Simulation summary

interstitial O near the a-Al2O3/a-InGa3Zn2O8 interface, 2.2 Å from interface 1 inside amorphous InGa3Zn2O8, coordinated by 1 Al + 1 In + 1 Zn in the +2 charge state and by 2 Al + 1 Ga + 1 Zn in the -2 state
functional: r²SCAN
remark: one site in one model; a metastable level in HSE06; the glass itself may hold the carrier; includes a wider rearrangement of the stack; the defect moves or rebonds away from this site; not converged with the cell's size; the same calculation in HSE06 missed its lab check
ε(+1/0) − E_VBM, a-InGa3Zn2O8: 0.48 eV

interstitial O near the a-HfO2/a-InGa3Zn2O8 interface, 6.3 Å into the amorphous InGa3Zn2O8 from interface 1, bonded to 1 Ga + 1 O at charge +1, bonded to 1 Ga + 1 In + 2 Zn at charge -2
functional: HISS
remark: one site in one model; a metastable level in HSE06; includes a wider rearrangement of the stack; the defect moves or rebonds away from this site; not converged with the cell's size; its depth differs with its charge; the same calculation in HSE06 missed its lab check
ε(-1/-2) − E_VBM, a-InGa3Zn2O8: 1.89 eV